Computed values

Pb₂CdBeS₄ (P3m1) / DFT-LDA / effective mass of electrons 0.87 mₑ
Cd2MnPN4 (Amm2), on the lattice of Zn2MnPN4 / HSE / maximum spin magnetic moment on a single atom 3.345 μ_B
WO3 (Pm-3m) / HSE (remark: doubtful) / orientationally averaged effective hole mass (harmonic average) 1.584 mₑ
GaAs5Se6Te3 (P3m1), +3% biaxial strain in the (0001) plane, other dimensions held / evGW0@r²SCAN / theoretical minimum vertical band gap 0.699 eV